Simulation summary

According to r2SCAN+rVV10, Hf(OMe)4 adsorbed on amorphous HfO2 with 6.7 OH per nm² (coverage 0.84 per nm², intact) (remark: one small patch, and a learned potential made the glass) has a d_min(O_ads-Hf_surf) of 2.19 angstrom, a d_min(Hf_ads-O_surf) of 2.18 angstrom, a length of the shortest O-H···O H-bond, measured from the surface H atom to the acceptor of 1.74 angstrom, a largest Hf-O bond length change upon adsorption of 0.300 angstrom and a largest C-O bond length change upon adsorption of 0.024 angstrom.